DFT-r2SCAN gives the (100) face of BaCoSi2 (space group Pmmn, orthorhombic) (5.8 Å film) a surface energy per unit area of 1.07 J/m^2.

SCAN+rVV10 predicts that the (001) face of Au4Al (space group I4/m, tetragonal) (9.5 Å film) (remark: doubtful: it includes the strain energy of another functional's geometry) has a surface energy per unit area of 1.47 J/m^2.